SrCa2As2P (#38) by r2SCAN => volume 27.2 Å³/atom
Cs3TaO4(100) (#121), 15.3 Å film by HSE12s => calculated band gap 4.06 eV
IrCo5 (#189) by PBEsol => magnetic moment 1.33 μB/atom
Nb3Ni2 (#139), neutral nickel vacancy defect, 25-atom cell, Nb-rich by HSE06 (remark: doubtful: it includes the strain energy of another functional's geometry) => formation energy 1.56 eV
UOs2 (P63/mmc) by MS0 => density of states within about 0.4 eV of the Fermi level 1.611 states/eV per atom
Ca3Mg4 (I4/mmm), (101) surface, 11.1 Å film by r2SCAN => surface energy 0.73 J/m2
BaCu6SeTe6 (#3), substitutional bismuth on the tellurium site (site 2 of 4), 1 in 12 by SevenNet-0+D3(BJ) (machine-learned potential) => substitution energy 0.58 eV
Ga7N2P2As3 (P1), neutral N-on-P antisite (site 1 of 2), 28-atom cell, from the pure elements by r2SCAN => formation energy 0.74 eV
ordered Cs0.75Na0.25Te(010) (#71), 16.1 Å film by MACE-MPA-0 (machine-learned potential) => surface energy 0.25 J/m2
Sn3As2S6 (P-3) by HISS (remark: doubtful) => electron effective mass 0.39 m_e
Cu10Sn3 (P63/m), In substituting for Sn, 1 in 6 by HSE06 (remark: doubtful: it includes the strain energy of another functional's geometry) => substitution energy -0.18 eV
W4Mo5 (I4/mmm), (110) surface, 13.3 Å film by r2SCAN => mean distance to the nearest neighbour 2.683 Å, distance between the film's outermost nuclei 11.01 Å, shortest distance between two atoms 2.657 Å
Hf4Zr2TiN7 (R3m), O substituting for N (site 4 of 7), 14.3% O by r2SCAN => lattice constant a 3.176 Å, lattice constant c 55.20 Å, mean distance from the doped site to its 6 nearest neighbours 2.339 Å, change in volume per atom 0.244 %
potassium orthostannate (#2), substitutional strontium on the potassium site (site 4 of 4), 1 in 16 by r2SCAN => calculated widest gap near the Fermi level 2.776 eV, calculated gap between filled and empty levels 0.000 eV
MgYNi2Si2 (P-3m1) by BLYP (remark: doubtful: it includes the strain energy of another functional's geometry) => formation energy -0.57 eV/atom
Hf2Pd2Au, (001) film, about 10 Å thick (on the ordered crystal's own axes) by r2SCAN => calculated band gap 0.00 eV